Computed values

- Si in place of one Mo atom in the top plane of the stepped Mo(321) surface: rev-vdW-DF2 (remark: this method missed its lab check on pure metals) energy to replace one molybdenum atom with silicon using the elemental solids as reservoirs -1.87 eV, energy change on moving the impurity to this site from an equivalent site 4.0 Å below the surface -1.51 eV
- [Fe(NH3)2(H2O)4]²⁺ = [Fe(NH3)2(OH)(H2O)2]⁺ + H2O + H⁺ (aqueous): LC-ωPBE-D3(BJ)/SMD//B3LYP-D4 with no outer waters and a literature proton hydration energy (remark: the same calculation in ωB97M-V/SMD missed its lab check; the method's mean absolute error on like measurements is 4.1 log units) pK_a at 25 °C 9.0
- HfO2(-111) (monoclinic, hydroxylated, terminal OH 2.3/nm², bridging OH 2.3/nm²), band of the symmetric Hf-O stretch of OH bonded to two Hf (mixed with the symmetric Hf-O stretch of O bonded to two Hf; skeletal bend at Hf bonded to two Cl and three O; one mode per cell) at the reacting site before the step (O)2HfCl2* + H2O → (O)2HfCl(OH)* + HCl (earlier: HfCl4 binds at O-H and loses Cl as HCl, then the grafted group loses Cl as HCl to another O-H), 1.3 nm² cell: rev-vdW-DF2 average interatomic distance in the bonds that stretch 2.132 angstrom
- aqueous half-reaction [Cu(C2H7NO)2(H2O)2]²⁺ + e⁻ ⇌ [Cu(C2H7NO)2]⁺ + 2 H2O, ligand, in any protonation state: ethanolamine: r2SCAN-D4/SMD//B3LYP-D4 with 12 explicit outer waters (remark: the method's mean absolute error on like measurements is 0.30 V) E⁰ vs. standard hydrogen electrode -0.16 V
- diamond cubic Si [Fd-3m], Fe on Si's site, charge -1, 1 unpaired electron, no free-carrier scattering, 1e20 defects/cm³: HSE06 (partly with r2SCAN force constants) + T-matrix and Boltzmann transport (remark: the same calculation in r2SCAN missed its lab check on dopants that give free carriers; leaves out scattering by the defect's spin or reorientation; rough, as its electronic state depends on the k-points) lattice contribution to thermal conductivity at 300 K including boundary scattering with Lb = 20 nm 12.3 W/(m·K), lattice contribution to thermal conductivity at 300 K including boundary scattering with Lb = 100 nm 21.7 W/(m·K), lattice contribution to thermal conductivity at 300 K including boundary scattering with Lb = 1000 nm 29.0 W/(m·K)
- tetragonal CdHf [P4/nmm], r2SCAN structure: r2SCAN+SOC + Boltzmann transport with a constant mean free path (remark: not checked against measurements) Δρ⊥/ρ0 (orbital, averaged over three axes, Bλ = 100 T·nm) 1.1 %, Δρ⊥/ρ0 (orbital, averaged over three axes, Bλ = 1000 T·nm) 41 %, longitudinal orbital MR (three-axis average, field × mean free path = 100 T nm) 0.53 %, longitudinal orbital MR (three-axis average, field × mean free path = 1000 T nm) 16 %
- low-density amorphous InGaZnO4 (5.53 g/cm³), Ga atom (bonded to 4 O; 3.43 Å from the defect) at interstitial H (charge -1; as H on metal; nearest metals Ga at 1.5 Å, Ga at 2.5 Å, Zn at 2.8 Å, Ga at 3.3 Å and Ga at 3.4 Å): r2SCAN (remark: not checked against measurements; a learned potential made the glass; usually not the lowest form at this charge; includes a lasting rearrangement of the glass; without the cell's charged background, about 0.2 eV higher per unit of positive charge; with the core hole its sign may differ) Ga 1s XPS binding energy shift (initial-state approximation) referenced to the mean of all Ga sites in the defect-free film 0.30 eV, initial-state gallium 1s core-electron binding energy minus that of the same atom without the defect -0.01 eV
- adsorbed BI on Cu(111): RPBE//rev-vdW-DF2 (remark: the same calculation in rev-vdW-DF2 missed its lab check) formation energy relative to BH3(g), HI(g) and H2(g) -0.67 eV
- alpha-cristobalite SiO2 (101) surface, single silanol coverage 4.9 /nm², reaction O-InMe2* + O3 → O-InMe(CH2-OOOH)* (oxidant's insertion; following O-H* + InMe3 → O-InMe2* + CH4; the grafted In is bonded to one O and one OH of the surface), 1.63 nm² cell: ωB97M-V//r2SCAN+rVV10 (remark: not checked against measurements; an electron probably moves on adsorption; the surface has already gained unpaired spins) E_ads before reaction (negative = bound) -0.45 eV
- a-In–Ga–Zn–O with cation ratio In:Ga:Zn = 5:1:6, O atom (neighbours Zn at 1.96 Å (which has 4 O), Zn at 2.13 Å (4 O), In at 2.17 Å (5 O), In at 2.30 Å (4 O); 2.91 Å from the defect) at an O vacancy holding one H (charge 0; as H on metal; the missing O was bonded to 2 In and 2 Zn; nearest metals In at 1.8 Å, In at 2.0 Å, In at 2.5 Å, Zn at 2.5 Å and Zn at 2.8 Å): LAK on r2SCAN geometries (remark: a learned potential made the glass; it may ionize in a larger cell; this form is never the stable one in HSE06) integrated s spin density within the atom's PAW sphere 0.007 electrons, α minus β p-electron population in the atom's PAW sphere 0.051 electrons
- H-transfer step from adsorbed CH2CHC to the Ru(10-11) surface, CH2CHC* → CHCHC* + H*: harmonic transition-state theory on rev-vdW-DF2 (remark: this method missed its lab check on barriers) log10(k1/s⁻¹), forward step, T = 200 °C 10.8, log10(k1/s⁻¹), forward step, T = 300 °C 11.2, log10(k1/s⁻¹), forward step, T = 400 °C 11.5, common logarithm of the rate constant of the back reaction in s⁻¹ per site, at 300 °C and unit coverages 6.8
- a-In–Ga–Zn–O with cation ratio In:Ga:Zn = 2:2:1, O atom (bonded to 2 Ga and 1 Zn at 1.82 to 1.94 Å), defect-free, quenched sample 7: r2SCAN with semicore states (remark: such values missed their lab check; a learned potential made the glass; the sign means little, as η is near 1) C_Q (e²qQ/h) of ¹⁷O 3.82 MHz
- alpha-Al2O3 [R-3c], Ge on Al's site next to interstitial O, charge -3, atom: Ge with 7 O at 1.98 to 2.54 Å, part of the defect: r2SCAN ground-state Bader charge of Ge 1.35 e
- bixbyite In2O3, F(O) defect, charge +1, no free-carrier scattering: PBEsol (partly with r2SCAN force constants) + T-matrix and Boltzmann transport (remark: the same calculation in r2SCAN missed its lab check on dopants that give free carriers; the defect's scattering is probably a little low; the change in the bonds probably reaches beyond the atoms calculated) defect density threshold for 10% suppression of κph at T = 300 K 4.4e+20 per cm³
- gas-phase dissociative ionization e⁻ + HNMe2 → NMe2⁺ + H + 2 e⁻, parent molecule: dimethylamine: ωB97M-V//ωB97X-D3(BJ) (remark: a ground state's spin is unsure; the ion is taken intact, though it has a lower isomer) 0 K thermochemical limit for the reaction 12.74 eV
- peroxide O-O dimer (self-trapped holes, defect charge +2) in amorphous In-Zn-O (1:3 In:Zn), mean over sites at the top of the valence band, Fermi level at the conduction band minimum, against the perfect film: r2SCAN (remark: a learned potential made the glass; not checked against measurements, and a related check on crystals missed) formation energy at charge +2 2.17 eV